Calculations on Mg2ZnS3 in Cc with DFT-HSE06 yield a net spin moment of 0.00 μB/atom. Calculations on ScSb in Pm-3m with DFT-r2SCAN yield a net spin moment of 0.00 μB/atom.